DFT results

Pt2Pd2GeSi3 (space group Pm), under uniaxial strain of +1.5% in the [001] direction / r2SCAN / density of states within about 0.4 eV of the Fermi level: 0.255 states/eV per atom / energy relative to the unstrained cell: 1.843 meV/atom / uniaxial stress, positive in tension: 2.521 GPa
Ti3C2Si (space group P63/mmc), +1% uniaxial strain along [1-100] / r2SCAN / density of states within about 0.4 eV of the Fermi level: 0.303 states/eV per atom / energy relative to the unstrained cell: 1.209 meV/atom / uniaxial stress, positive in tension: 3.347 GPa
Mo3ReS8 (space group Pmm2), biaxially strained by +1.6% in the (010) plane / rev-vdW-DF2 / density of states within about 0.4 eV of the Fermi level: 0.310 states/eV per atom / energy relative to the unstrained cell: 5.753 meV/atom / mean in-plane stress, positive in tension: 3.217 GPa
YTaSe2Te2 (space group P-6m2) / r2SCAN / density of states within about 0.4 eV of the Fermi level: 0.778 states/eV per atom
Hf3NbFe8 (space group P3m1), +1.6% strain along [0001], no Poisson relaxation / PBE / density of states within about 0.4 eV of the Fermi level: 1.009 states/eV per atom / spin polarisation near the Fermi level: -7.39 % / largest spin moment on one atom: 1.826 μB / energy relative to the unstrained cell: 2.901 meV/atom / uniaxial stress, positive in tension: 4.359 GPa
TaW2CN2 (space group P3m1), at 2 GPa / PBE / density of states within about 0.4 eV of the Fermi level: 0.499 states/eV per atom
NbRuN2 (space group P-6) / PBE / density of states within about 0.4 eV of the Fermi level: 0.630 states/eV per atom
ZrTaNbN3 (space group Amm2), -0.75% uniaxial strain along [100] / PBE / density of states within about 0.4 eV of the Fermi level: 0.322 states/eV per atom
WMo2ReS8 (space group Pmm2) / optB88-vdW / density of states within about 0.4 eV of the Fermi level: 0.246 states/eV per atom
CoZrN2Cl (space group F222) / vdW-DF-C09 / density of states within about 0.4 eV of the Fermi level: 0.640 states/eV per atom / largest spin moment on one atom: 1.677 μB
HfTiTa2Si8 (space group Pm) / revPBE / density of states within about 0.4 eV of the Fermi level: 0.407 states/eV per atom
WMoN2 (space group P3m1) / r2SCAN / density of states within about 0.4 eV of the Fermi level: 0.374 states/eV per atom
Pd4Au3Ag2In3 (space group P-3m1) / WC / density of states within about 0.4 eV of the Fermi level: 0.343 states/eV per atom
TiTa3Co8 (space group P3m1), +1.5% strain along [0001], no Poisson relaxation / PBE / density of states within about 0.4 eV of the Fermi level: 1.387 states/eV per atom
thallium monotelluride (space group I4/mcm), (100) plane strained biaxially by +2%, remaining dimensions unchanged / PBE (remark: doubtful) / density of states within about 0.4 eV of the Fermi level: 0.281 states/eV per atom / energy relative to the unstrained cell: 5.049 meV/atom
AlNbC2 (space group P3m1) / AM05 / density of states within about 0.4 eV of the Fermi level: 0.166 states/eV per atom